{"compound": "an O vacancy near the interface of Al2O3 on Ge(001)", "system": "1.4 Å into the amorphous Al2O3 from interface 1, the upper (001) face of Ge against Al2O3, at a site bonded to 1 Al + 1 Ge", "method": "HSE06", "remark": "one site in one model; includes a wider rearrangement of the stack; the carrier is trapped on other atoms nearby; not converged with the cell's size; a lower structure may be missing; this method missed its lab check", "effective U for charge state +1 [eV]": -0.66}
{"compound": "layered hexagonal (held flat) ZnO with uncompensated vacancies on 4.17% of the O sites", "system": "stress-free, Zn48O46 cell", "method": "r²SCAN+rVV10", "remark": "not checked against measurements", "total energy relative to the wurtzite structure [meV per formula unit]": 120.7}
{"compound": "ring fragment cyclo[C(CH(CH2)(CH3))CHCHC(CH3)CHCH] adsorbed on the Ru(10-15) facet", "method": "RPBE//rev-vdW-DF2", "remark": "the same calculation in rev-vdW-DF2 missed its lab check", "reaction energy of formation from gaseous CH4 and gaseous H2 [eV]": 9.46}
{"compound": "oxygen vacancy (V_O) in the vicinity of the Al2O3/GaN(0001) interface", "system": "2.7 Å into the amorphous Al2O3 from interface 1, the Ga face, (0001), of GaN against Al2O3, total charge 0, reaction: the O vacancy + H2 → 2 H on its cations", "method": "HSE06", "remark": "one path at one site in one model; the reactants have a lower arrangement; not checked against measurements", "forward barrier height [eV]": 0.21, "energy change of the reaction (products minus reactants) [eV]": -1.48}
{"compound": "wurtzite GaN", "system": "substitutional lithium on the gallium site (Li_{Ga}), charge 0, spin 1, about Cs symmetry, nucleus: Li with 4 N at 1.91 to 2.33 Å, part of the defect, 2.25 Å from the atom with the most spin", "method": "DD-PBE0 on HSE06 geometries", "⁷Li isotropic hyperfine coupling constant [MHz]": -7.97, "anisotropic ⁷Li hyperfine constant b (A∥ = a + 2b) [MHz]": -1.34, "e²qQ/h for ⁷Li [MHz]": 0.40, "atomic spin population (Voronoi partitioning) [electrons]": 0.053}
{"compound": "amorphous InGaZnO4 of low density (4.75 g/cm³)", "system": "In atom (bonded to 5 O at 2.00 to 2.27 Å), defect-free, quenched sample 5", "method": "LAK on r²SCAN geometries", "remark": "such values missed their lab check, which had only other elements; a learned potential made the glass", "quadrupole coupling constant C_Q of ¹¹⁵In [MHz]": -314}
{"compound": "amorphous HfO2 surface bearing 6.7 OH groups per nm²", "system": "reaction C5H13O2Si* + H2O → C5H14O3Si + H* at a full inhibitor layer of trimethoxy(propyl)silane (bound by Si(nPr)(OMe)3 + H* → SiC5H13O2* + CH4O; 2.5 per nm²), 1.19 nm² cell", "method": "r²SCAN+rVV10", "remark": "one patch of a glass that a learned potential made", "length of the H-O bond created by the reaction, measured in the product [Å]": 0.96}
{"compound": "amorphous Al2O3 bearing 7.2 OH groups per square nanometer", "system": "surface O atom (bonded to 3 Al, and to Ti of the adsorbate; 2.2 Å below the adsorbate-free surface's top heavy atom) beside intact adsorbed Ti(OMe)4, coverage 0.90 per nm²", "method": "PBEsol ΔSCF on r²SCAN+rVV10 geometries", "remark": "its lab check passed, but had no case like this; one small patch, and a learned potential made the glass; the surface is metastable, as it has a lower form", "O 1s BE (vs. E_vac of the adsorbate-free surface, one-point calibration to experiment) [eV]": 536.75, "O 1s BE shift from the substrate signal [eV]": 0.71}
{"compound": "isolated Mo atom on F–Si(111) with one F bonded to every outermost Si atom", "method": "HSE06//r²SCAN+rVV10", "remark": "the same calculation in r2SCAN+rVV10 missed its lab check on barriers; the adatom is metastable, as it's lower once it enters or rearranges the surface; it may sink or react before it hops; functionals disagree on its spin; an idealized termination", "E_a for hopping along the fast-diffusion direction [eV]": 1.252}
{"compound": "PbS", "space_group": "Fm-3m", "system": "cleavage on the (100) plane, cut between atomic planes 2.99 Å apart, with Pb and S outermost on both sides", "method": "r²SCAN+rVV10 on r²SCAN geometries", "remark": "not checked against measurements", "unrelaxed work of separation (both surfaces combined) [J m⁻²]": 0.919, "σ_max of the rigid traction–separation curve (estimated at the r²SCAN peak position) [GPa]": 5.63}
{"compound": "hydrogenated silicon nitride glass (SiN:H, H atomic fraction 20%) represented by Si44N62H26", "system": "reaction Si-N + NH3 → Si-NH2 + H-N of one molecule with one Si-N bond, at one 1.72 Å bond picked as typical, with the attacked Si bonded to 4 N, and the leaving N to 3 Si at angles of 123° and 147° to the bond", "method": "transition-state theory on r²SCAN+rVV10", "remark": "not checked against measurements; the glass is a bond-switching model; other bonds change too; the attacked bond doesn't fully break; no tunnelling or back reaction", "log10 of the frequency factor in s⁻¹ at 25 °C, zero-point term included": 13.0, "lg k at 400 °C (rate constant k in s⁻¹, reactant molecule already beside the bond)": -18.2, "log10 of the rate in s⁻¹, normalized per bond, at the equilibrium gas loading for 1 bar and 400 °C": -24.9, "log10 of the frequency factor in s⁻¹ at 400 °C, zero-point term included": 12.5, "lg k at 900 °C (rate constant k in s⁻¹, reactant molecule already beside the bond)": -5.3, "log10 of the rate in s⁻¹, normalized per bond, at the equilibrium gas loading for 1 bar and 900 °C": -12.3}
{"compound": "the first transition state in the aqueous cleavage of the Si-N bond of Si(OH)3-NHSi(OH)3 (a cluster model of silicon nitride) by OH⁻", "system": "3 further explicit waters, etchant at 1 mol/L, associative path; at this point: Si-O forms and H transfer", "method": "B3LYP-D4/C-PCM", "internuclear distance of the scissile Si–N bond to the leaving group [Å]": 1.715, "magnitude of the imaginary vibrational frequency [cm⁻¹]": 146, "Si···O distance for the bond being formed [Å]": 2.236, "angle between the incoming and leaving groups at the reaction center [deg]": 85}
{"compound": "H adatom on Mo(110) already carrying 10.7 Si atoms/nm²", "system": "1.12 nm² cell", "method": "rev-vdW-DF2", "remark": "this method missed its lab check on clean surfaces", "formation energy with H2(g) as the reference state [eV]": -0.48, "E_ads − E_ads(clean surface), positive if weaker [eV]": 0.23}
{"compound": "wet-chemical scission of the organosilicate low-k model compound Si(CH3)3–OSiH3 at its Si–O bond by HF combined with H3PO4 in aqueous medium", "system": "3 further explicit waters, etchant at 1 mol/L, its parts already together, direct path with no adduct", "method": "ωB97M-V/SMD//B3LYP-D4", "remark": "this method missed its lab check", "gas-phase ΔE_el part of the activation Gibbs energy at 25 °C [kJ/mol]": 42.2, "ΔΔG‡_solv (continuum model, 25 °C) [kJ/mol]": -5.3, "zero-point component ΔE_ZPE of the Gibbs activation energy at 25 °C [kJ/mol]": 5.0, "ΔH_therm contribution to ΔG‡(25 °C) [kJ/mol]": -2.0, "activation entropy term −TΔS‡ at 25 °C [kJ/mol]": 59.7}
{"compound": "non-defect O atom near the interface of a-In3GaZn2O8 with an a-HfO2 overlayer", "system": "2.1 Å into the amorphous HfO2 from interface 2, total charge +1, reaction: O-H → H on another O, sought towards the channel's middle", "method": "r²SCAN + harmonic transition-state theory", "remark": "one path at one site in one model; only H's modes are counted, with one too many at the saddle; no tunnelling; not checked against measurements", "hydrogen/deuterium rate ratio of the back reaction at 125 °C": 2.3, "hydrogen/deuterium rate ratio of the back reaction at 400 °C": 1.6}
{"compound": "the reaction Ni(iPr-dad)2* → Ni(CH3CH(CH3)NCHCHNC(CH3)CH3)(iPr-dad)* + H* on Ni/Si-terminated NiSi(111) precovered with 13.0 Si per nm²", "system": "1.54 nm² cell, iPr-dad: 1,4-diisopropyl-1,4-diazabutadiene", "method": "harmonic transition-state theory on r²SCAN+rVV10//rev-vdW-DF2", "remark": "the same calculation in rev-vdW-DF2 missed its lab check on clean surfaces' barriers; the surface itself rearranges; the search may have missed a lower arrangement of the layer", "log10(k_rev/s⁻¹) at 300 °C, per site at unit coverages": -6.9}
{"compound": "[MoOF3(OH)(H2O)]- in aqueous media", "system": "distorted octahedral, doublet", "method": "ωB97M-V/SMD//B3LYP-D4 with no outer waters", "E_HOMO [eV]": -8.449, "lowest unoccupied MO energy (orbital may be spatially diffuse) [eV]": 0.639, "implicit solvation energy [kJ/mol]": -284.4, "molecular dipole moment referenced to the center of mass [D]": 6.57}
{"compound": "hfac loss from BOC(CF3)(CHC(CF3)(O))* to give B* and hfac* on Ir(211)", "system": "hfac: hexafluoroacetylacetonate", "method": "r²SCAN+rVV10//rev-vdW-DF2", "remark": "the same calculation in rev-vdW-DF2 missed its lab check", "E_TS − E_IS, with the adsorbed reactant as initial state [eV]": 1.08}
{"compound": "aqueous [Cu(C6H4O2)(H2O)2]", "system": "tetrahedral, doublet, ligand bound by 2 phenolic O; ligand, in any protonation state: catecholate", "method": "B3LYP-D4/C-PCM with 12 explicit outer waters", "remark": "a ligand is largely a radical, so the oxidation state is only formal", "mean bond length from Cu to the ligand's phenolic O [Å]": 1.940, "average copper–water bond length [Å]": 2.000, "no. of H-bonds donated to outer H₂O": 4, "number of HOH···solute hydrogen bonds from the outer waters": 6}
{"compound": "V_O near the interfaces of a Hf0.5Zr0.5O2/SiO2 bilayer on Si(001)", "system": "4.7 Å into the amorphous Hf0.5Zr0.5O2 from interface 3, the second interface of SiO2 with Hf0.5Zr0.5O2, at a site bonded to 2 Hf + 1 Zr", "method": "r2SCAN", "remark": "one site in one model; a metastable level in HSE06; the glass itself may hold the carrier; includes a wider rearrangement of the stack; not converged with the cell's size; the same calculation in HSE06 missed its lab check", "E(+1/0) − E_V, with E_V of Si [eV]": 0.28}
{"compound": "wurtzite AlN doped with 33.3% Sc on the cation sites", "system": "(0001) film at -2% biaxial strain, one quasi-random Al32Sc16N48 cell, uniform polarization reversal through the layered hexagonal structure", "method": "PBEsol", "P_s along c (ΔP/2) [μC/cm²]": 122.1}
{"compound": "hydroxylated α-cristobalite SiO2(101) with 4.9 single silanols per nm²", "system": "reaction O-H* + InMe3 → O-InMe2* + CH4 (first ligand exchange), 1.63 nm² cell", "method": "transition-state theory on rev-vdW-DF2//r²SCAN+rVV10", "remark": "r2SCAN+rVV10 missed its lab check on barriers", "log10 of the rate in s⁻¹ per unoccupied site for gas-phase reactant at 1 Torr crossing the barrier at 100 °C": 1.9, "log10 of the rate in s⁻¹ per unoccupied site for gas-phase reactant at 1 Torr crossing the barrier at 200 °C": 1.4, "log10 of the rate in s⁻¹ per unoccupied site for gas-phase reactant at 1 Torr crossing the barrier at 300 °C": 1.2, "log10 of the rate in s⁻¹ per unoccupied site for gas-phase reactant at 1 Torr crossing the barrier at 400 °C": 1.0, "base-10 logarithm of the rate constant (s⁻¹) at 100 °C, with the adsorbed state as the initial state": 5.8, "base-10 logarithm of the rate constant (s⁻¹) at 200 °C, with the adsorbed state as the initial state": 7.1}
{"compound": "CHCHCCHCH* decomposition to CHCHC* + C2H2* on an Si-terminated PtSi(011) slab with axes labelled so that b < a < c", "method": "optB88-vdW//rev-vdW-DF2", "remark": "not checked against measurements", "reaction energy with each species adsorbed separately [eV]": 1.31}
{"compound": "O⁺ fragment ion production via e⁻ + OsO3F → OsO2F + O⁺ + 2e⁻ in the gas phase", "method": "PBE0-D3(BJ)//ωB97X-D3(BJ)", "remark": "not checked against measurements", "E_th (thermochemical, 0 K) [eV]": 17.66}